Computed values

RPBE//r2SCAN+rVV10 predicts that the etch step (*O)3SiCl + HF(g) → (*O)3SiF + HCl(g) (HF replacing Cl) on α-cristobalite SiO2(101) surface with 4.9 single silanols/nm² (1.63 nm² surface cell) (remark: not checked against measurements) has a binding energy of the reactant to the surface (negative if bound) of -0.41 eV, a net energy change from isolated reactants to isolated products of -0.58 eV, an E(adsorbed products) − E(separated reactants) of -0.66 eV and a desorption energy of the gas-phase product of 0.07 eV. r2SCAN predicts that interstitial H in amorphous In-Ga oxide (In:Ga = 3:1) (charge -1, with H bonded to In at 1.87 Å, In at 2.03 Å, and 2.46 Å from the nearest O) (remark: a learned potential made the glass; this method's wavenumbers just missed their lab check) has a highest H vibrational frequency in the harmonic approximation of 1413 cm^-1 and a net Bader charge of H of -0.46 e. r2SCAN with spin–orbit coupling gives AlLuSi [Cmcm] (r2SCAN-relaxed structure, a < c < b) a G/A (ballistic) across (001) of 0.368 ×10¹⁵ S/m², a G/A (ballistic) across (100) of 0.526 ×10¹⁵ S/m², a G/A (ballistic) across (010) of 0.287 ×10¹⁵ S/m², a G/A (ballistic) across (110) of 0.499 ×10¹⁵ S/m², a G/A (ballistic) across (101) of 0.470 ×10¹⁵ S/m² and a G/A (ballistic) across (011) of 0.361 ×10¹⁵ S/m². HSE06 on r2SCAN geometries predicts that an O atom (bonded to 1 In, 2 Ga and 1 Zn; 3.71 Å from the defect) at interstitial H (charge -1; as a hydroxyl; nearest metals In at 2.6 Å, In at 2.7 Å, In at 2.9 Å, Ga at 3.1 Å and In at 3.3 Å) in amorphous InGaZnO4 with a low mass density of 5.53 g cm⁻³ (remark: such values missed their lab check; a learned potential made the glass; metals trap two of the electrons, and in HSE06 such forms are almost never as stable as charge +1) has a C_Q(¹⁷O) of -3.16 MHz. r2SCAN on r2SCAN+rVV10 geometries predicts that a Ru atom (in O3Ru; bonded to 3 O, and to 3 Si and 2 Ni of the surface) of reacted RuO4 (split into O3Ru (on Ni and Si) and O (on Si)) on clean (010)-oriented NiSi surface (Pnma convention, b shorter than a and c) (areal coverage of 0.89 per square nanometer) (remark: the thin slab distorts; the surface is metastable, as it has a lower form; other products may be lower) has a Bader atomic charge q(Ru) in the electronic ground state of 0.39 e, a final-state Bader charge of Ru, including the core-hole charge of 0.15 e and an adsorbate's uptake of Bader electrons in response to core ionisation (overstates the charge transfer) of 1.10. ωB97M-V//ωB97X-D3(BJ) gives the gas-phase dissociative electron attachment e⁻ + SnOBr2 → SnBr2 + O⁻ (remark: not checked against measurements) a thermochemical onset at 0 K of 0.82 eV. r2SCAN + T-matrix and Boltzmann transport gives an Er-on-Al substitution in wurtzite AlN (defect conc. 1E20/cm³, charge 0) (remark: this method missed its lab check) an average phonon-defect scattering rate at 2 THz of 12 ns⁻¹, an average phonon-defect scattering rate at 3 THz of 640 ns⁻¹, an average phonon-defect scattering rate at 4 THz of 210 ns⁻¹, an average phonon-defect scattering rate at 6 THz of 82 ns⁻¹, an average phonon-defect scattering rate at 8 THz of 88 ns⁻¹ and an average phonon-defect scattering rate at 12 THz of 82 ns⁻¹. r2SCAN predicts that an interstitial Ru atom in fluorinated silicate glass (SiOF) containing 7% F (defect charge +1, E_F at mid-gap, mean over cells (lowest-energy site in each)) (remark: not checked against measurements; the glass is a bond-switching model) has a heat of solution relative to bulk Ru of 4.69 eV and a solution energy referenced to the isolated Ru atom of -1.58 eV. PBEsol ΔSCF on r2SCAN+rVV10 geometries predicts that a Si atom (bonded to 3 H and N) of intact adsorbed SiH3(NEt2) on adsorbate-free Si(100) with buckled Si-Si dimers in a p(2×2) arrangement (areal coverage of 0.85 per square nanometer) (remark: its lab check passed, but had no case like this; at best metastable, as a reacted form is lower) has a Si 2p3/2 core-electron binding energy (CEBE) from the adsorbate-free substrate's vacuum level on a scale anchored to one measured line of 106.06 eV and a Si 2p3/2 CLS relative to the substrate component of 1.72 eV. transition-state theory on r2SCAN+rVV10 gives the reaction O-[C4H12NSi]* + Ru(EtCp)2 → O-Ru(EtCp)* + [C4H12NSi]EtCp* (Ru(EtCp)2 = bis(ethylcyclopentadienyl)ruthenium) at a full inhibitor layer of bis(dimethylamino)dimethylsilane (bound by SiMe2(NMe2)2 + H* → SiC4H12N* + C2H7N; 2.3 per nm²), less one molecule per cell, on hydroxylated m-ZrO2(-111), bridging OH coverage 4.5 nm⁻² (1.33 nm² supercell, gas pressure 10 Pa) (remark: not checked against measurements; from a constrained structure, not a true saddle; the final products' energy is unknown; with estimated vibrations) a log10(r_net / s⁻¹) per site at 150 °C, competing reactions neglected of -70.0, a log10(r_net / s⁻¹) per site at 250 °C, competing reactions neglected of -57.0 and a log10(r_net / s⁻¹) per site at 350 °C, competing reactions neglected of -48.1. ωB97M-V//ωB97X-D3(BJ) gives gaseous CoMe (name: methylcobalt) a Co 4s component of the MO emptied upon vertical ionization of 47 %, a Co 3d component of the MO emptied upon vertical ionization of 47 %, a C 2p component of the MO emptied upon vertical ionization of 5 % and an RMS radius of the vertically ionized orbital of 1.4 Å. r2SCAN+rVV10 gives a surface Al atom (bonded to 6 Ni and 4 Al, and to S of the adsorbate; level with the adsorbate-free surface's top heavy atom; one of 2 alike) beside reacted COS (split into CO (on Ni) and S (on Al and Ni)) on pristine NiAl(110) (areal coverage of 1.08 per square nanometer) (remark: other products may be lower) a smallest bond length d(Al–Ni) of 2.46 Å, an Al-Ni bond length (max) of 2.56 Å, a smallest bond length d(Al–Al) of 2.88 Å, a maximum bond distance r_max(Al–Al) of 2.97 Å and an Al(surface)-S(adsorbate) bond distance of 2.47 Å. r2SCAN predicts that an O atom (bonded to 3 In and 1 Zn; 2.72 Å from the defect) at an O vacancy (charge +2; the missing O was bonded to 3 In and 1 Ga; nearest metals In at 2.2 Å, Ga at 2.2 Å, In at 2.4 Å, In at 2.7 Å and Zn at 3.0 Å) in In-Ga-Zn oxide (amorphous, 4:1:1 metal atomic ratio) (remark: not checked against measurements; a learned potential made the glass; includes a lasting rearrangement of the glass; without the cell's charged background, about 0.2 eV higher per unit of positive charge; with the core hole its sign may differ) has an initial-state ΔBE(O 1s) vs. the O mean in the defect-free film of 0.62 eV and an O 1s BE shift (initial state only, same atom, defective minus pristine) of 0.06 eV. rev-vdW-DF2 with spin-orbit coupling predicts that a bilayer of WSSe (S-W-Se from the bottom) in AbA CbC stacking (anion positions in capital letters, lowest atomic plane first) (remark: not checked against measurements) has an E_VBM(K) − E_vac (top side) of -4.436 eV, a layer-resolved VBM weight (layer 1, numbered bottom to top) of 99 %, a layer-resolved VBM weight (layer 2, numbered bottom to top) of 1 %, a conduction band edge at a fraction 0.55 of the path from Γ to K with respect to the vacuum level above the slab of -3.646 eV, a CBM weight on layer 1 from the bottom of 7 % and a CBM weight on layer 2 from the bottom of 93 %. HISS gives nitrogen substituting for oxygen in amorphous indium gallium zinc oxide (In:Ga:Zn = 1:3:2) (O site with d(O–Ga) = 1.84 Å, d(O–Zn) = 1.89 Å, d(O–In) = 2.16 Å in the defect-free cell) (remark: a learned potential made the glass; not checked against measurements, and a related check on crystals missed; a single hole may be bound too weakly; one site in one model; may include the glass's own relaxation) a donor ionization energy (+/0) of 2.16 eV, a transition level ε(0/−) measured down from the CBM of 0.94 eV, a transition level ε(+/0) measured from the VBM of 1.54 eV and an acceptor ionization energy (0/−) of 2.76 eV. HSE06 on r2SCAN+rVV10 geometries gives monolayer Ga2S3 in the α-In2Se3 structure (biaxial strain: -4%, starting geometry for relaxation: polar, metal coordination: 4 (bottom), 6 (top)) (remark: not checked against measurements) a valence band maximum at 0.22 of the way from Γ to M relative to the upper vacuum level of -7.171 eV and a M-valley conduction band edge E_c relative to the vacuum level on the upper side of -4.639 eV. r2SCAN + T-matrix and Boltzmann transport gives an interstitial Mg atom in wurtzite GaN (defects of charge +2 at 1×10²⁰ cm⁻³, no scattering by free electrons or holes, mean over crystal directions) (remark: this method missed its lab check on dopants that give free carriers; the defect's scattering is probably a little low) a decrease in the lattice contribution to the thermal conductivity at 300 K of 49 % and a defect-induced thermal resistivity at 300 K of 4.0 m K/kW. B3LYP-D4/C-PCM predicts that Si–Si hydrolysis of SiH(SiH3)2-SiH3 (silicon cluster model, aqueous, NH3-assisted) (3 extra explicit H2O, [etchant] = 1 M, associative pathway) (remark: this method missed its lab check) has a free-energy increase ΔG at 25 °C between the two states identified by ωB97M-V as setting the barrier of 118.8 kJ/mol. r2SCAN+rVV10 gives initially unpassivated, dimerized diamond (100) in the symmetric (2×1) structure, after adsorbing 4.0 oxygen atoms per nm² (1.01 nm² surface cell) (remark: a rebuilt layer, which a real surface needn't reach; its electronic state is in doubt; r2SCAN+rVV10's magnetism here may be an artefact) a Bader charge before modification (mean), lifted surface C bonded to 2 added O of -0.04 e and a ⟨q_Bader⟩ after modification, lifted surface C bonded to 2 added O of 1.66 e. rev-vdW-DF2//r2SCAN+rVV10 predicts that the etch step *AlF2 + *F → AlF3(g) (the Al is an adatom, and takes F from the terrace) on RuAl(110) at a terrace F density of 1.0 per nm² (1.00 nm² surface cell) (remark: not checked against measurements; its electronic state is in doubt; r2SCAN+rVV10's magnetism here may be an artefact) has an E_a of 0.19 eV, a reverse activation barrier relative to the adsorbed products of 0.65 eV and a largest cumulative energy rise from any state to a later one on the reaction and desorption pathway of 1.63 eV. r2SCAN predicts that S substituting for Rh at the (111) coherent twin boundary in Rh [Fm-3m] (remark: this method missed its lab check; a lower structure may be missing) has a change in fault energy per 1% of sites, estimated for a dilute random solid solution of -5.2 mJ/m². transition-state theory on ωB97M-V//r2SCAN+rVV10 predicts that aniline adsorbed on NH2/OH/NH-terminated amorphous Si2N2O (1.7, 3.4 and 3.4 groups/nm², respectively) (1.18 nm² supercell) (remark: not checked against measurements; one patch of a glass that a learned potential made; the slab has a lower form) has an Arrhenius desorption activation energy of the intact molecule at 250 °C of 0.73 eV, a log10[k_des,mol (s⁻¹)] at 150 °C of 8.5, a log10[k_des,mol (s⁻¹)] at 250 °C of 10.2, a log10[k_des,mol (s⁻¹)] at 350 °C of 11.3 and a log10[k_des,mol (s⁻¹)] at 450 °C of 12.1. r2SCAN on r2SCAN+rVV10 geometries predicts that a surface O atom (bonded to W of the adsorbate; 2.8 Å above the adsorbate-free surface's top heavy atom) beside reacted WF6 (split into F5OW (with O from the slab, on Hf) and F (on Hf)) on clean monoclinic HfO2(001) surface (areal coverage of 0.95 per square nanometer) (remark: the surface is metastable, as it has a lower form; other products may be lower; less sure, as electrons probably drifted into a level that the hole pulls down) has a final-state Bader charge of O, including the core-hole charge of -0.45 e. PBEsol predicts that B at the coincidence interface of Mo(001) with TiN(001) (one solute atom per 0.79 nm², matched at 8:9 surface cells, rotated by 45°, TiN strained by -0.7% and -0.7%) (remark: the same calculation in r2SCAN missed its lab check; an idealized interface, with no sites tried inside the TiN) has a ΔW_sep per solute atom (Rice-Wang), solute on the TiN fracture surface, negative for embrittlement of 2.99 eV. scalar-relativistic r2SCAN gives the N + Xe system (two neutral atoms in free space) (lowest-lying state found, rV(r)/(Z_1Z_2) in atomic units) (remark: not checked against measurements) a screening function at an interatomic distance of 0.5 Å of 0.0724, a screening function at an interatomic distance of 0.6 Å of 0.0498, a screening function at an interatomic distance of 0.7 Å of 0.0354, a screening function at an interatomic distance of 0.8 Å of 0.0260, a screening function at an interatomic distance of 0.9 Å of 0.0192 and a screening function at an interatomic distance of 1 Å of 0.0136. r2SCAN+rVV10 gives tetragonal (P42/nmc) HfO2:Bi with Bi at a cation-site fraction of 12.5% and compensating V_O at an O-site fraction of 3.12% (no applied stress, one SQS realization with cell contents Hf28Bi4O62) (remark: not checked against measurements; the tetragonal cell is distorted, and is tetragonal only on average) a tr(ε_∞)/3 of 4.97. RPBE predicts that an isolated Ru adatom on the clean, W-terminated WC(0001) surface (remark: the same calculation in r2SCAN+rVV10 missed its lab check on barriers) has an E_a for hopping along the fast-diffusion direction of 0.642 eV. HSE06 on r2SCAN geometries gives an In atom (bonded to 5 O at 2.04 to 2.21 Å) in In-Ga-Zn oxide (amorphous, 3:1:2 metal atomic ratio) (undefected host, quenched structure no. 4) (remark: such values missed their lab check, which had only other elements; a learned potential made the glass) a C_Q(¹¹⁵In) of -205 MHz. CCSD(T)//ωB97X-D3(BJ) predicts that the gas-phase ion-pair formation e⁻ + SiFClBrI → SiFBrI⁺ + Cl⁻ + e⁻ (remark: not checked against measurements) has a thermochemical onset at 0 K of 8.77 eV. HSE06 on r2SCAN geometries predicts that an In atom (with a share of the trapped electrons; neighbours O at 2.06, 2.11 and 2.17 Å; nearest metal In at 2.70 Å; 5.11 Å from the defect) at interstitial H (charge -1; as a hydroxyl; nearest metals In at 2.6 Å, In at 2.7 Å, Ga at 2.8 Å, In at 2.8 Å and In at 3.0 Å) in amorphous indium gallium oxide with an atomic In:Ga ratio of 1:1 (remark: such values missed their lab check, which had only other elements; a learned potential made the glass; the structure isn't a minimum in HSE06; metals trap two of the electrons, and in HSE06 such forms are almost never as stable as charge +1; includes a lasting rearrangement of the glass) has a C_Q(¹¹⁵In) of -362 MHz and a η_Q of 0.80. rev-vdW-DF2 predicts that CH2CCHCHCHCHCHCH adsorbed on Al-terminated θ-CuAl2(001) (remark: this method missed its lab check) has a reaction energy of formation from gaseous CH4 and gaseous H2 of 7.78 eV. G₀W₀@r2SCAN + r2SCAN relaxation energies predicts that an interstitial Mo atom in zincblende BP (remark: a lower state may be missing; less sure for a partly filled d or f shell; a charge may not be stable; an unsure finite-size correction; not converged with the cell's size; not checked against measurements) has a transition level ε(2+/+) measured from the VBM of 0.16 eV.